DFT results

| crystal | symmetry | system | theory | heat of solution of Sb on N's site [eV] | heat of solution of Sb on N's site at saturation [eV] | change of volume by one atom of Sb on N's site [Å³] |
|---|---|---|---|---|---|---|
| WC-type NbN | P-6m2 | isolated Sb solute atom | r2SCAN | 7.80 | 8.03 | 21.6 |